| compound | theory | work of separation [J m⁻²] | shortest interfacial contact distance [Å] | interfacial dipole [eV] |
|---|---|---|---|---|
| CaMg2Sb2(10-11)/TiO2(101) (P4_2/mnm), fit 4 | r2SCAN+rVV10 | 1.01 | 2.01 | -0.839 |